Simulation summary

At the r²SCAN on r²SCAN+rVV10 geometries level, a free-standing HfO2 slab (parent phase: monoclinic P21/c, orientation: (-111), cation layers: 3) (double-sided H2O adsorption, 4 per side per 44 Å² cell) (remark: not checked against measurements; some molecules are loosely bound and turn easily; sensitive to the arrangement of H) shows a magnitude of the difference between its faces' vacuum levels of 0.00 eV.